When a zinc-on-aluminum substitution in AlN (aluminum nitride) (charge +1, spin 1, about Cs symmetry, nucleus: Al with 4 N at 1.88 to 1.89 Å, 3.74 Å from the atom with the most spin, mean of 2 alike) is calculated with DFT-HSE06 (remark: the isotropic part lacks core polarization), the ²⁷Al isotropic hyperfine coupling constant is -4.44 MHz and the ²⁷Al anisotropic hyperfine constant b (A∥ = a + 2b) is 0.79 MHz.
When a nitrogen-on-oxygen substitution next to a silicon-on-aluminum substitution in α-alumina (R-3c, rhombohedral) (charge -1, spin 1/2, about C1 symmetry, nucleus: Al with 5 O at 1.87 to 2.01 Å and 1 N at 1.92 Å, 3.25 Å from the atom with the most spin) is calculated with DFT-HSE06 (remark: this charge is never the stable one; the isotropic part lacks core polarization), the ²⁷Al isotropic hyperfine coupling constant is 19.8 MHz and the ²⁷Al anisotropic hyperfine constant b (A∥ = a + 2b) is 1.00 MHz.